Simulation summary

formula & system & method & remark & log D$_0$ (base 10, D$_0$ in cm²/s) from the Arrhenius relation D = D$_0$ exp(-E$_a$/kT), q = +1, 100 to 400 °C \\
\hline
interstitial H in amorphous In-Ga-Zn oxide (In:Ga:Zn = 1:1:4) & 156-atom sample no. 2 & DD-PBE0 + transition-state theory with r2SCAN prefactors & a learned potential made the glass; the activation energy is too high, to judge by measurements & -1.6 \\
interstitial H in non-crystalline Ga-Zn oxide of metal ratio Ga:Zn = 2:1 & realization no. 8 of the 168-atom cell & HSE06 (relaxed in HSE06) + transition-state theory with r2SCAN prefactors & a learned potential made the glass; the activation energy is too high, to judge by measurements & -1.2 \\
interstitial hydrogen in amorphous indium gallium zinc oxide (In:Ga:Zn = 2:1:3) & realization no. 3 of the 162-atom cell & HSE06 + transition-state theory with r2SCAN prefactors & a learned potential made the glass; the activation energy is too high, to judge by measurements & -1.0 \\
interstitial H in non-crystalline In-Zn oxide of metal ratio In:Zn = 2:1 & realization no. 3 of the 168-atom cell & HSE06 + transition-state theory with r2SCAN prefactors & a learned potential made the glass; the activation energy is too high, to judge by measurements & -1.7 \\